DFT results

compound	space group	case	functional	remark	result
indium bismuthide (InBi)	P4/nmm	As_Bi center, 1 of 16 replaced	HSE	-	electronic density of states near the Fermi level (within about 0.4 eV) 0.249 states/eV per atom
Cl6NbRb2	Fm-3m	Ta_Nb center, 1 of 4 replaced	OFR2	-	electronic density of states near the Fermi level (within about 0.4 eV) 0.800 states/eV per atom
Hf4NiSi	P4/mcc	Si_Ni^{0} center, simulation box of 24 atoms	HISS	-	electronic density of states near the Fermi level (within about 0.4 eV) 0.610 states/eV per atom
YCu3Ga2	Cmmm	Ag substituting for Cu (8-fold site), 1 in 18	r2SCAN+SOC	-	electronic density of states near the Fermi level (within about 0.4 eV) 0.350 states/eV per atom
C7Hf2Nb2Ta3	R-3m	-	HSE	-	electronic density of states near the Fermi level (within about 0.4 eV) 0.230 states/eV per atom
Ag7AuCu	P312	-	MS-B86bl	-	electronic density of states near the Fermi level (within about 0.4 eV) 0.251 states/eV per atom
MoPt7	I4/mmm	-	optB88-vdW	-	electronic density of states near the Fermi level (within about 0.4 eV) 1.137 states/eV per atom
Al2BiPd9	P4/mmm	Sn_Bi center, 1 of 4 replaced	r²SCAN	-	electronic density of states near the Fermi level (within about 0.4 eV) 0.499 states/eV per atom
Hf4N2SZn	P-6m2	-	r²SCAN	-	electronic density of states near the Fermi level (within about 0.4 eV) 0.287 states/eV per atom
Co2Li9MgO3	P-3m1	-	GGA-PBEsol	doubtful: the run may have ended in a false, metastable or unconverged electronic or spin state	electronic density of states near the Fermi level (within about 0.4 eV) 0.618 states/eV per atom; near-EF spin polarization -90.20 %; enthalpy of mixing ΔH_mix from the Pm-3m end members Li3MgO and Li3CoO -21.53 meV atom⁻¹
Mo3Pd13	Amm2	-	rVV10	-	electronic density of states near the Fermi level (within about 0.4 eV) 0.932 states/eV per atom
BiPS2Y2	P-4m2	-	HSE	doubtful	electronic density of states near the Fermi level (within about 0.4 eV) 0.029 states/eV per atom; enthalpy of mixing ΔH_mix from the P4/nmm end members YBiS and YPS -38.74 meV atom⁻¹
Be17Zr2	R-3m	Y_Zr center, 1 of 4 replaced	vdW-DF3-opt1	-	electronic density of states near the Fermi level (within about 0.4 eV) 0.167 states/eV per atom
Al2OZr3	P4132	-	OFR2	-	electronic density of states near the Fermi level (within about 0.4 eV) 0.500 states/eV per atom
Ni2TaV5	P-4m2	-	HSE12s	-	electronic density of states near the Fermi level (within about 0.4 eV) 0.850 states/eV per atom
AlAu3Pd4	I4/mmm	-	OFR2	-	electronic density of states near the Fermi level (within about 0.4 eV) 0.343 states/eV per atom